Simulation summary

According to HSE06, a sheet of NaTiWO4 [P3m1] (2 layers) has a max. atomic spin moment m_s of 0.405 μ_B.
According to PBEsol, Cu_Mg in magnesium metal (Mg) [Fm-3m] (sublattice concentration 1/27) (remark: doubtful: the k-mesh, or the interpolation on it, may be too coarse) has a density of states N(E) averaged over approximately E_F ± 0.4 eV of 0.468 states/eV per atom.
According to PBE, the (100) surface plane of molybdenum diarsenide (MoAs2) [C2/m] (thickness t = 11.9 Å) has a density of states N(E) averaged over approximately E_F ± 0.2 eV of 0.578 states/eV per atom.
According to RPBE, Al3PAs2 [I-4m2] has a theoretical widest gap in the density of states around E_F of 1.535 eV and a theoretical gap between the highest occupied and lowest unoccupied levels of 1.535 eV.
At the PBEsol level, neutral O_i in α-PbO2-type germanium oxide (24-atom supercell) shows a largest atomic shift in the host crystal of 0.476 Å.
At the r²SCAN level, Mo2Pt2SSe4Te3 [Pm] (remark: doubtful: it includes the strain energy of another functional's geometry) shows a ΔE_f of -0.27 eV atom⁻¹.
At the PET-OMAD-S (machine-learned potential) level, InGaAsSb [R3m] shows a ΔE_f of -0.09 eV atom⁻¹.
According to rev-vdW-DF2, a nanosheet of PtP2SnSe6 [C2] (thickness 1 layer) has a theoretical band-gap energy of 0.98 eV.
When bulk CdS (sphalerite, F-43m) is measured, the band gap is 2.42 eV (298 K). According to HSE06@PBE, the (110) surface of zinc-blende CdS [F-43m] (16.8 Å film) has a theoretical direct gap E_g,dir of 2.218 eV.
At the MACE-MPA-0 (machine-learned potential) level, CdHgSTe [Pmm2] shows an incompressibility of 39 GPa.
At the PET-MAD-S 1.6 (machine-learned potential) level, the (10-11) surface plane of BaCd2Sb2 [P-3m1] (thickness t = 7.5 Å) shows a surface energy per unit area of 0.34 J/m2.
According to PET-OMat-S (machine-learned potential), the (110) surface plane of galena (lead sulphide) (thickness t = 4.3 Å) has a surface energy per unit area of 0.18 J/m2.